## rubidium copper silver arsenide (Rb4CuAgAs2) (C2/m)
r2SCAN+rVV10 results
distance to the next valence band: 0.29 eV

## Au2AgSb (P4/mmm)
HSE06 hybrid DFT results
calculated band gap with spin-orbit coupling: 0.00 eV

## Sr4BiO(PO4)3 (P21/m)
r2SCAN meta-GGA results
formation energy: -2.91 eV/atom

## intermetallic Fe2Ni2Ir5 (C2/m)
r2SCAN meta-GGA results
largest spin moment within a sphere: 3.16 μB